First-principles data

At the DFT-PBEsol level, tetragonal Al₂MgSe₄ (space group No. 111) shows a theoretical widest gap near the Fermi level of 2.030 eV and a theoretical gap between filled and empty levels of 2.030 eV.
At the AM05 level, a neutral Sn interstitial in KNaSn2Cl6 (space group R3) (30-atom cell) shows a theoretical widest gap near the Fermi level of 1.415 eV and a theoretical gap between filled and empty levels of 1.415 eV.